* CH3CHO adsorbed on Ni-terminated δ-Ni2Si(100) (axes b < a < c): optB88-vdW//rev-vdW-DF2 (remark: the same calculation in rev-vdW-DF2 missed its lab check) adsorption energy E_ads (negative = bound) -0.97 eV, formation energy relative to CH4(g), H2O(g) and H2(g) 1.51 eV
* O3 on Ru(10-15): rev-vdW-DF2 (remark: this method missed its lab check; some starts fell apart, so it may be short-lived) adsorption energy E_ads (negative = bound) -4.00 eV, formation energy relative to H2O(g) and H2(g) 4.58 eV
* SiH3 on the hydroxylated (001) facet of anatase-phase TiO2 carrying 4.7 terminal OH groups per nm², coverage 0.78 per nm², intact: rev-vdW-DF2//r²SCAN+rVV10 (remark: not checked against measurements; a self-trapped state could be lower; the gap nearly closes, so it's sensitive to the cell and method; the real surface's reconstruction is left out; a bond of the surface opens) adsorption energy (negative if bound) -2.60 eV
* RuCpEt(CO)2 adsorbed on Si(100)-(2×1), with one Cl on each dimer atom, coverage 0.85 per nm², intact: RPBE-D3//r²SCAN+rVV10 (remark: not checked against measurements) adsorption energy (negative if bound) -0.44 eV
* CF3COOH adsorbed on an amorphous SiO2 surface carrying 4.1 F per nm², coverage 0.69 per nm², intact: r²SCAN+rVV10 (remark: not checked against measurements; one small patch, and a learned potential made the glass; the surface is metastable, as it has a lower form) adsorption energy (negative if bound) -0.63 eV
* Al(N(CH3)2)2Cl adsorbed on Al-terminated Al3Ti(110): r²SCAN+rVV10//rev-vdW-DF2 (remark: the same calculation in rev-vdW-DF2 missed its lab check) adsorption energy E_ads (negative = bound) -3.00 eV, formation energy relative to Al(s), CH4(g), NH3(g), HCl(g) and H2(g) -0.36 eV
* AlH(CH3)2 adsorbed on Al-terminated θ-CuAl2(001) precovered with 15.7 Al per nm², 1.46 nm² cell: optB88-vdW//rev-vdW-DF2 (remark: the same calculation in rev-vdW-DF2 missed its lab check on clean surfaces) adsorption energy E_ads (negative = bound) -1.42 eV, shift in adsorption energy vs. the clean surface (positive if weaker) 0.15 eV
* SiH(NMe2)3 adsorbed on bare monoclinic HfO2(-111), coverage 0.76 per nm², intact: ωB97M-V//r²SCAN+rVV10 (remark: not checked against measurements) adsorption energy (negative if bound) -2.16 eV